1. CoP (Cmc2_1): DFT-r2SCAN avg. Im ε_inter for λ from 800 to 2500 nm 25
2. LaRhSb (Pnma): DFT-r2SCAN avg. Im ε_inter for λ from 800 to 2500 nm 17
3. Co2Al2Si (P-3m1): DFT-r2SCAN avg. Im ε_inter for λ from 800 to 2500 nm 16
4. Ta12W (R-3m): DFT-r2SCAN avg. Im ε_inter for λ from 800 to 2500 nm 44
5. Sr3Zn3Si2 (Cmcm): DFT-r2SCAN avg. Im ε_inter for λ from 800 to 2500 nm 20
6. Ca2Ni2Ge2N (C2/m): DFT-r2SCAN avg. Im ε_inter for λ from 800 to 2500 nm 26
7. monoclinic TaTe2 (C2/m): r2SCAN+rVV10 avg. Im ε_inter for λ from 800 to 2500 nm 18
8. SrHf2S4 (Cmcm): DFT-r2SCAN avg. Im ε_inter for λ from 800 to 2500 nm 9.6